Calculated properties

r²SCAN+rVV10 run on hydroxylated monoclinic HfO2(-111), with 2.3 terminal OH and 2.3 bridging OH per nm², surface Hf atom (bonded to 6 O, and to Cl of the adsorbate; 1.6 Å below the adsorbate-free surface's top heavy atom) beside intact adsorbed MoO2Cl2, coverage 0.76 per nm² finished: shortest Hf–O bond length = 2.00 Å, Hf-O bond length (max) = 2.27 Å, Hf–Cl(ads) bond length = 2.63 Å
r²SCAN+rVV10 run on OH-terminated α-cristobalite SiO2(101) bearing 4.9 single Si–OH groups per square nanometer, Hf atom (in C7H12HfNO2; bonded to 2 O, N and 5 C, and to O of the surface) of the adsorbed product of the step O-Hf(C5H5)(NMe2)2* + H2O2 → O-Hf(C5H5)(NMe2)(OOH)* + HNMe2 (earlier: HfCp(NMe2)3 binds at O-H and loses NMe2 as HNMe2), surface coverage 0.61 nm⁻² (remark: the product may have lower forms) finished: shortest Hf–O bond length = 1.99 Å, Hf-O bond length (max) = 2.23 Å, Hf–N bond length = 2.08 Å, shortest Hf–C bond length = 2.49 Å, Hf-C bond length (max) = 2.55 Å, adsorbate–substrate bond distance d(Hf–O) = 1.99 Å